La6SbAs2S3 (C2/m, #12)
functional: r²SCAN+rVV10
interband ε2 (3 eV): 6.1
interband ε2 (5 eV): 6.7

RhMgRbF6 (Imma, #74)
functional: DFT (r2SCAN)
elastic constant (C44): 40.6 GPa
elastic constant (C55): 27.2 GPa
elastic constant (C66): 29.6 GPa

Pt6NiCr2 (Fmmm, #69)
functional: DFT (r2SCAN)
calculated band gap with spin-orbit coupling: 0.00 eV

Ga2EuSe2S2 (Cccm, #66), Mössbauer signal from 151Eu nuclei
functional: r²SCAN+rVV10
isomer shift against EuF3 (Eu): -13.4 mm/s
quadrupole coupling (Eu): 7.41 mm/s
field gradient Vzz (Eu): 5.90 ×10²¹ V/m²
field gradient's asymmetry (Eu): 0.10

YYb3S6 (P21/m, #11)
functional: DFT (r2SCAN)
sizes of spin moments (with spin-orbit coupling, Yb): 0.64 μB

RbCe2S4 (Pnma)
functional: r²SCAN+rVV10
volume: 27.7 Å³/atom

ScNd2Si2 (P4/mbm, #127)
functional: DFT (r2SCAN)
permittivity at 633 nm (ε1): 4.2
permittivity at 633 nm (ε2): 16

RhSc6Sb2 (P-62m, #189)
functional: DFT (r2SCAN)
plasma frequency: 2.03 eV
rms Fermi velocity: 2.58 ×10⁵ m/s
resistivity times mean free path: 32.5 ×10⁻¹⁶ Ω m²
lowest plasma frequency: 1.43 eV
highest plasma frequency: 2.86 eV
resistivity times mean free path along best axis: 16.8 ×10⁻¹⁶ Ω m²

BiNbO4 (bismuth niobate) (Cmc21, #36)
functional: r²SCAN with spin–orbit coupling
valence spin splitting: 2 meV
conduction spin splitting: 3 meV
conduction spin splitting coefficient α: 0.09 eV Å

Cd2FeSbO6 (R3)
functional: hybrid DFT (HSE06)
sizes of the largest moments within atomic spheres (Fe): 4.03 μB
sizes of the largest moments within atomic spheres (O): 0.11 μB

PdFeSc2C (P4/mmm, #123)
functional: DFT (r2SCAN)
reflectance (450 nm): 41 %
reflectance (550 nm): 45 %
reflectance (633 nm): 45 %
reflectance (650 nm): 46 %

Ga3Pt2PdSc3 (P-62m, #189)
functional: DFT (r2SCAN)
states at the Fermi level: 0.58 per eV per atom